{"compound": "iron at the coincidence-lattice interface between Mo(110) and bcc Ta(110)", "system": "most stable site, one solute atom per 0.63 nm², matched at 9:8 surface cells, rotated by 19.5°, Ta strained by 1.1% and 1.1%", "method": "r²SCAN", "remark": "an idealized interface, with no sites tried inside the Ta; an atom of the conductor has entered the other material", "shortest Fe-Mo distance from the solute [Å]": 2.48, "shortest Fe-Ta distance from the solute [Å]": 2.56, "Bader charge of the Fe solute [e]": -0.75, "Hirshfeld magnetic moment of the Fe solute [μB]": 1.84, "Voronoi volume of the Fe solute [Å³]": 14.7}